Nb$_{2}$AlC MAX phase (P6$_{3}$/mmc, hexagonal), Pb-for-Nb substitution, 1 out of 16; HSE12s; DOS near E$_{F}$ (about ±0.4 eV) 0.316 states/eV per atom
tetragonal VSiSb (P4/nmm, tetragonal); DFT (LDA) (remark: doubtful: it includes the strain energy of another functional's geometry); ΔE$_{f}$ -0.37 eV atom⁻¹
Sr2In2Al (C2/m); HSE12; DOS near E$_{F}$ (about ±0.2 eV) 0.335 states/eV per atom
(0 0 1)-oriented tetragonal Ca$_{2}$AsH surface (P4/nmm, tetragonal), 8.1-Å-thick slab; N12; EA 1.24 eV
rhombohedral KInSbH (R3m, rhombohedral), neutral Sb monovacancy, 52-atom host supercell; GAM; calculated largest energy gap near the Fermi level 0.774 eV; calculated E$_{gap}$ (HOMO-LUMO) 0.000 eV
(10$\bar{1}$0)-oriented Mo$_{2}$GaC MAX phase surface (P6$_{3}$/mmc, hexagonal), 13.1-Å-thick slab; DFT (LDA) (remark: doubtful: it includes the strain energy of another functional's geometry); E$_{surf}$ 3.06 J/m^2
Ga6NP5 (C222), neutral Ga vacancy (next to 1 N), 24-atom cell, from the pure elements; DFT (r2SCAN); formation energy 4.30 eV
(1 0 0)-oriented orthorhombic BaCaCdPAs surface (Cmc2$_{1}$, orthorhombic), 4.4-Å-thick slab; hybrid DFT (HSE06); average distance from each atom to its closest neighbor 2.693 Å; film thickness (nucleus to nucleus) 5.953 Å; shortest interatomic distance 2.556 Å
orthorhombic NbMo$_{3}$Ir$_{6}$Co$_{6}$ (Imm2, orthorhombic); DFT (r2SCAN); density 14.59 g/cm^3; average distance from each atom to its closest neighbor 2.627 Å; cell length a 5.382 Å; cell parameter along the b axis 8.567 Å; cell length c 9.321 Å; average bond length from Mo to its 12 closest atoms 2.666 Å
MgY2Ag (P4/mmm), (110) surface, 7.8 Å film; DFT (r2SCAN); WF 3.51 eV
(1 1 0)-oriented monoclinic Y$_{3}$Ag$_{8}$ surface (C2/m, monoclinic), 7.6-Å-thick slab; HISS (remark: doubtful: the cells may differ in a second way, such as a distortion that only some of them made, so their differences needn't come from the stated change); WF 3.71 eV
TlSe-type InGaTe$_{2}$ (I4/mcm, tetragonal), Ge-for-Te substitution, 1 out of 16; DFT (r2SCAN); calculated E$_{gap}$ (HOMO-LUMO) 0.000 eV
tetragonal Ti$_{2}$Pd$_{2}$Au$_{2}$InAl (P$\bar{4}$m2, tetragonal), neutral In antisite on the Pd site, 32-atom host supercell; DFT (r2SCAN); mean radial displacement of the defect's first coordination shell (positive outward) 0.047 Å; max. displacement of host atoms 0.150 Å
(111) Cs2ThI6 surface (Fm-3m), 20.6 Å film; DFT (r2SCAN); E$_{surf}$ 0.05 J/m^2
CoPd2 (C2/m), (001) surface, 5.9 Å film; DFT-PBEsol; DOS near E$_{F}$ (about ±0.2 eV) 0.998 states/eV per atom; degree of spin polarisation around E$_{F}$ -69.65 %; maximum atom-resolved spin moment 2.086 Bohr magnetons
tetragonal MgLaAgSi$_{2}$ (I$\bar{4}$m2, tetragonal), neutral Si antisite on the Mg site, 25-atom host supercell; optB88-vdW; DOS near E$_{F}$ (about ±0.4 eV) 0.427 states/eV per atom